DFT results

CuV$_{2}$O$_{4}$ (space group P-1)
functional: PBE+U
energy of formation: -2.08 eV per atom

Fe$_{3}$Ag$_{3}$Sb$_{2}$ (space group P4mm)
functional: MACE-MPA-0 (machine-learned potential)
energy of formation: 0.14 eV per atom

TiVCSn (space group P3m1)
functional: PET-OMat-S (machine-learned potential)
energy of formation: 0.09 eV per atom

PdNi$_{3}$Ge$_{4}$ (space group Pm)
functional: PBEsol
energy of formation: -0.39 eV per atom

InScN2 (space group I-42d)
functional: r2SCAN
remark: doubtful: it includes the strain energy of another functional's geometry
energy of formation: -0.99 eV per atom

GeSiCSn (space group Cm)
functional: PBE
remark: doubtful: it includes the strain energy of another functional's geometry
energy of formation: 0.45 eV per atom

RuIr$_{3}$O$_{8}$ (space group R-3)
functional: rSCAN
remark: doubtful: it includes the strain energy of another functional's geometry
energy of formation: -0.94 eV per atom

Cu3Au-type MnNi$_{3}$
functional: PBE
energy of formation: -0.11 eV per atom

Ca4Li2PbBi (space group R-3m)
functional: LDA
remark: doubtful: it includes the strain energy of another functional's geometry
energy of formation: -0.50 eV per atom

V2TaMoP4 (space group P-6m2)
functional: PBE
energy of formation: -0.81 eV per atom

cubic LaNiO$_{3}$
functional: WC
remark: doubtful: it includes the strain energy of another functional's geometry
energy of formation: -2.24 eV per atom

Sr$_{3}$Fe$_{2}$O$_{5}$I$_{2}$ (space group I4/mmm)
functional: PBE+D2
remark: doubtful: it includes the strain energy of another functional's geometry
energy of formation: -2.15 eV per atom

Al$_{3}$SbAs$_{2}$ (space group I-4m2)
functional: PBE+D3(BJ)
energy of formation: -0.28 eV per atom

GeAs2S2Te2 (space group R3m)
functional: r2SCAN
remark: doubtful: it includes the strain energy of another functional's geometry
energy of formation: 0.11 eV per atom

3R-copper(I) aluminate
functional: PW91
energy of formation: -2.11 eV per atom

ordered Hf$_{0.25}$Zr$_{0.75}$O$_{2}$ (space group Pmm2)
functional: PBE
energy of formation: -3.39 eV per atom

Y2Ru3Fe3Si4 (space group P2/m)
functional: PBEsol
energy of formation: -0.65 eV per atom

InAuSb$_{2}$ (space group P3m1)
functional: PET-OMAD-S (machine-learned potential)
energy of formation: 0.12 eV per atom

cubic perovskite KPbBr3 (space group Pm-3m)
functional: r2SCAN
energy of formation: -1.46 eV per atom

VWSb$_{2}$ (space group P-3m1)
functional: PBEsol
remark: doubtful: it includes the strain energy of another functional's geometry
energy of formation: 0.35 eV per atom

ordered Mg$_{0.25}$Cd$_{0.5}$Zn$_{0.25}$O (space group P3m1)
functional: PBEsol
energy of formation: -1.51 eV per atom

cubic PbHfO3 (space group Pm-3m)
functional: PBE
remark: doubtful: it includes the strain energy of another functional's geometry
energy of formation: -2.45 eV per atom

Au$_{4}$PbP$_{10}$ (space group R3m)
functional: PET-MAD-S 1.6 (machine-learned potential)
energy of formation: -0.16 eV per atom

Cu2F3 (space group R-3c)
functional: PBEsol
energy of formation: -1.23 eV per atom

zinc-blende SiGe (space group F-43m)
functional: r2SCAN+SOC
remark: doubtful: it includes the strain energy of another functional's geometry
energy of formation: 0.01 eV per atom

ordered Sn$_{0.5}$Si$_{0.5}$O$_{2}$ (space group C2)
functional: MACE-MPA-0+D3(BJ) (machine-learned potential)
energy of formation: -2.22 eV per atom

Sr$_{2}$SnTiO$_{6}$ (space group P4/mmm), relaxed from P4mm
functional: LDA
remark: doubtful: it includes the strain energy of another functional's geometry
energy of formation: -3.04 eV per atom

Co2Ni3Si10 (space group I4/mmm)
functional: r2SCAN
energy of formation: -0.41 eV per atom

TiSn$_{3}$O$_{6}$ (space group P4/mmm)
functional: LDA
energy of formation: -1.93 eV per atom

IrNi$_{2}$AgAl$_{4}$ (space group P4/mmm)
functional: LDA
energy of formation: -0.56 eV per atom

rhombohedral B4C (space group R-3m)
functional: PET-OMat-S (machine-learned potential)
energy of formation: -0.02 eV per atom
expt.: formation enthalpy = -71 kJ/mol (298 K)

Be$_{3}$CdO$_{4}$ (space group Amm2)
functional: SevenNet-0 (machine-learned potential)
energy of formation: -2.13 eV per atom